First-principles data

SevenNet-l3i5 (machine-learned potential) predicts that willemite-II silicon nitride (I-43d) has an energy relative to the P63/m structure of 93.42 meV/atom.